First-principles data

formula  system  theory  remark  He ion energy required to give the threshold recoil in a head-on elastic collision [eV]  Ne ion energy required to give the threshold recoil in a head-on elastic collision [eV]  Ar ion energy required to give the threshold recoil in a head-on elastic collision [eV]  Kr ion energy required to give the threshold recoil in a head-on elastic collision [eV]  Xe ion energy required to give the threshold recoil in a head-on elastic collision [eV]  minimum incident electron energy to transfer the threshold recoil energy [keV]
(100) face of Si<sub>0.5</sub>Ge<sub>0.5</sub>, 2×1 reconstructed and covered with one hydrogen per dimer atom, after gaining 3.3 HCl units per square nanometer  recoil ejection of Cl from the surface, outermost Cl atom with 1 Cl-Si bond to the surface, recoil along the outward surface normal, 1.22 nm² cell, 0 K  r²SCAN molecular dynamics  not checked against measurements; from the kinematics of one elastic head-on hit from behind, so not a sputtering threshold  11.5  4.53  4.20  5.01  6.26  63.7
initially bare amorphous InGaZnO<sub>4</sub>, then with 1.7 HCl per nm² added  recoil ejection of Cl from the surface, Cl coordinated to 1 Ga of the surface, topmost atom 0.61 Å higher, Cl kicked straight out along the normal, lateral cell area 1.16 nm², 0 K  r²SCAN molecular dynamics  not checked against measurements; a learned potential made the glass; from the kinematics of one elastic head-on hit from behind, so not a sputtering threshold  14.0  5.50  5.11  6.09  7.60  76.5